First-principles data

PBEsol predicts that Li2MgCdAs2 (P-4m2) has a V/N of 20 Å³/atom.

optB88-vdW gives tetragonal Cu2Mo (I4/mmm) a V/N of 13 Å³/atom.